With transition-state theory on r²SCAN+rVV10 (no better than guessing on published processes), we obtain for the initial uptake of MoF6 after the inhibitor butanethiol (100 Pa; a full layer wherever it stays) on bare TiN(100) versus amorphous Si3N4 with 4.3 NH2 and 4.3 NH per nm² (precursor at 10 Pa) (remark: this method missed its lab check on sticking probabilities; first steps on ideal surfaces, not a film's selectivity; one patch of a glass that a learned potential made; the slab has a lower form; this approach missed its lab check on selectivity; uptake on TiN(100) is rough) a log₁₀(r(TiN(100))/r(Si₃N₄)), T = 250 °C of -11.4, a log₁₀(r(TiN(100))/r(Si₃N₄)), T = 400 °C of -8.7 and a log₁₀(r(TiN(100))/r(Si₃N₄)), T = 550 °C of -6.8.